Calculated properties

Compound & Symmetry & System & Functional & Remark & Result \\
\hline
diamond cubic Si & Fd$\bar{3}$m & $\mathrm{O_{i}}$–$\mathrm{Ge_{Si}}$ pair & r2SCAN & - & pair binding energy for $\mathrm{Ge_{Si}}^{0}$ + $\mathrm{O_{i}}^{0}$ -> ($\mathrm{Ge_{Si}}$–$\mathrm{O_{i}}$)$^{0}$ (positive means attraction) 0.00 eV \\
rutile SnO$_{2}$ & P4$_{2}$/mnm & $\mathrm{H_{i}}$–$\mathrm{V_{Sn}}$ pair & HSE06 & v_Sn–H_i can rearrange into a lower defect; v_Sn(-4) may not be converged; v_Sn can rearrange into a lower defect & pair binding energy for E$_{F}$ at the CBM (positive means attraction) 3.37 eV \\
alpha-quartz SiO$_{2}$ & - & $\mathrm{F_{i}}$–$\mathrm{Hf_{Si}}$ pair & HSE06 & the host may rearrange around Hf_Si–F_i(0); Hf_Si–F_i can rearrange into a lower defect; F_i can rearrange into a lower defect & pair binding energy for neutral pair from neutral constituents (positive means attraction) 0.81 eV \\
monoclinic ZrO2 & P21/c & Ge on Zr's site next to Sr on Zr's site & PBE0 & the host may rearrange around Ge_Zr–Sr_Zr(0); the host may rearrange around Sr_Zr(0) & pair binding energy for $\mathrm{Ge_{Zr}}^{0}$ + $\mathrm{Sr_{Zr}}^{0}$ -> ($\mathrm{Ge_{Zr}}$–$\mathrm{Sr_{Zr}}$)$^{0}$ (positive means attraction) 1.21 eV \\
zincblende GaSb & - & $\mathrm{H_{i}}$–$\mathrm{V_{Sb}}$ pair & r2SCAN & v_Sb–H_i(-1) can rearrange into a lower defect; v_Sb–H_i can rearrange into a lower defect; v_Sb can rearrange into a lower defect; the host may rearrange around H_i(-1) & pair binding energy for $\mathrm{V_{Sb}}^{0}$ + $\mathrm{H_{i}}^{-}$ -> ($\mathrm{V_{Sb}}$–$\mathrm{H_{i}}$)$^{-}$ (positive means attraction) 1.76 eV \\
hexagonal GaN & - & $\mathrm{H_{i}}$–$\mathrm{F_{i}}$ pair & HSE06 & F_i–H_i(+2) can rearrange into a lower defect; F_i–H_i can rearrange into a lower defect; F_i can rearrange into a lower defect & pair binding energy for $\mathrm{F_{i}}^{+}$ + $\mathrm{H_{i}}^{+}$ -> ($\mathrm{F_{i}}$–$\mathrm{H_{i}}$)$^{2+}$ (positive means attraction) 0.06 eV \\
diamond-cubic Ge & Fd-3m & Bi on Ge's site next to S on Ge's site & r2SCAN & - & pair binding energy for $\mathrm{Bi_{Ge}}^{+}$ + $\mathrm{S_{Ge}}^{0}$ -> ($\mathrm{Bi_{Ge}}$–$\mathrm{S_{Ge}}$)$^{+}$ (positive means attraction) 1.15 eV \\
C & Fd-3m & B on C's site next to interstitial C & r2SCAN & - & pair binding energy for $\mathrm{B_{C}}^{-}$ + $\mathrm{C_{i}}^{+}$ -> ($\mathrm{B_{C}}$–$\mathrm{C_{i}}$)$^{0}$ (positive means attraction) 1.61 eV; pair binding energy for $\mathrm{B_{C}}^{-}$ + $\mathrm{C_{i}}^{0}$ -> ($\mathrm{B_{C}}$–$\mathrm{C_{i}}$)$^{-}$ (positive means attraction) 0.36 eV; pair binding energy for $\mathrm{B_{C}}^{-}$ + $\mathrm{C_{i}}^{-}$ -> ($\mathrm{B_{C}}$–$\mathrm{C_{i}}$)$^{2-}$ (positive means attraction) -0.48 eV \\